formula, space group, case, functional, remark, γ_surf [J/m2]
HfAgCuIn(110) slab, F4̄3m, 13.8 Å thick film, DFT-r2SCAN, "doubtful: the cells may differ in a second way, such as a distortion that only some of them made, so their differences needn't come from the stated change", 1.29